| Compound | Case | Theory | Remark | Binding energy to a neighbouring Pd vacancy (positive if they attract) [eV] |
|---|---|---|---|---|
| Be on Pd's site in amorphous Pd80Si20 | mean over sites | PBEsol on r²SCAN geometries | not checked against measurements; a learned potential made the glass; some hops differ from the host atom's; only 2 sites gave a value; sites were chosen for an easy hop of the host's atom | -0.10 |